Calculations on a Ru dopant on a Ga site in wurtzite GaN (charge 0, spin 1/2, about Cs symmetry, nucleus: Ga with 4 N at 1.93 to 1.96 Å, 6.39 Å from the atom with the most spin, mean of 2 alike) with PBEsol on HSE06 geometries (remark: the isotropic part lacks core polarization) yield a ⁶⁹Ga isotropic hyperfine coupling of 25.2 MHz and a b(⁶⁹Ga) (axial hf term, A∥ = a + 2b) of 0.61 MHz.